crystal & space group & theory & V/N [Å³ per atom] \\
\hline
Ge2IrNi3Si2 & #6 & r2SCAN & 13.3 \\